{"formula": "Ti2Nb3N5(110) surface", "sg": "I4/mmm, tetragonal", "case": "6.5 Å thick film", "xc": "HSE06", "electron work function [eV]": 2.6}
{"formula": "RbLiZnO2", "sg": "C2/m", "case": "Au substituting for Zn, 1 in 6", "xc": "PET-OMat-S (machine-learned potential)", "substitution energy E_sub [eV]": 3.3}
{"formula": "InVO4-V", "case": "substitutional Br impurity at the O site (Br_O) (2-fold site), 1/16 substitution", "xc": "WC", "remark": "doubtful: it includes the strain energy of another functional's geometry", "substitution energy E_sub [eV]": 2.9}
{"formula": "Ba5Bi2O2", "sg": "P4/mmm, tetragonal", "case": "substitutional Sn impurity at the Bi site (Sn_Bi) (12-fold site), 1/8 substitution", "xc": "PBEsol", "remark": "doubtful", "substitution energy E_sub [eV]": 1.2}
{"formula": "ordered ZrW0.5Mo0.5S4", "sg": "Pmm2, orthorhombic", "case": "neutral S vacancy defect (Vac_S) (next to 2 Mo and 1 Zr), 24-atom simulation cell", "xc": "r2SCAN+D3(BJ)", "density of states N(E) averaged over approximately EF ± 0.4 eV [states/eV per atom]": 0.452}
{"formula": "CsLiTlBi", "sg": "R3m, rhombohedral", "case": "neutral Bi interstitial (Bi_i), 32-atom simulation cell", "xc": "SG4", "calculated highest occupied to lowest unoccupied eigenvalue gap [eV]": 0.000}
{"formula": "Au2Ag7Ga2", "sg": "C2/m", "case": "(110) surface, 13.9 Å film", "xc": "r²SCAN", "density of states N(E) averaged over approximately EF ± 0.2 eV [states/eV per atom]": 0.321}
{"formula": "BiGaO3(001) surface", "sg": "P21/c, monoclinic", "case": "15.1 Å thick film", "xc": "HSE06", "calculated energy gap [eV]": 4.2}
{"formula": "YPt2Al(11-20) surface", "sg": "R-3m, rhombohedral", "case": "8.7 Å thick film", "xc": "optB88-vdW", "density of states N(E) averaged over approximately EF ± 0.2 eV [states/eV per atom]": 0.545}
{"formula": "ordered KLi2As0.5Sb0.5", "sg": "Pmm2, orthorhombic", "case": "substitutional Te impurity at the Sb site (Te_Sb), 1/4 substitution", "xc": "HSE06", "calculated width of the largest electronic gap close to EF [eV]": 1.151, "calculated highest occupied to lowest unoccupied eigenvalue gap [eV]": 0.000}
{"formula": "Sr2AgAuO4", "sg": "C2/m, monoclinic", "case": "neutral Ag on the Sr site (Ag_Sr), vs. pure elements, 24 atoms/cell", "xc": "HSE06", "remark": "doubtful: it includes the strain energy of another functional's geometry", "formation energy E_f [eV]": 7.1}
{"formula": "ordered In0.25Ga0.75As0.25Sb0.75", "sg": "Cm, monoclinic", "xc": "r²SCAN", "E_f [eV/atom]": 0.0}